DFT results

- Ge2Bi3SbTe8 (No. 8): HSE06 (remark: doubtful: it includes the strain energy of another functional's geometry) energy of mixing ΔE_mix (reference states: GeSb2Te4 and GeBi2Te4, both in space group R3m) 0.219 meV per atom
- GeBiSbTe4 (Cm): LDA (remark: doubtful: it includes the strain energy of another functional's geometry) energy of mixing ΔE_mix (reference states: GeSb2Te4 and GeBi2Te4, both in space group R3m) 0.859 meV per atom